{"formula": "amorphous InGaZnO4", "case": "Ga atom (bonded to 5 O; 3.71 Å from the defect) at interstitial H (charge -1; as H on metal; nearest metals Zn at 1.7 Å, Zn at 1.7 Å, In at 2.6 Å, Ga at 3.3 Å and Zn at 3.3 Å)", "xc": "r2SCAN", "remark": "such values missed their lab check; a learned potential made the glass; usually not the lowest form at this charge", "quadrupole coupling C_Q of ⁷¹Ga [MHz]": 9.7, "field-gradient asymmetry η": 0.80}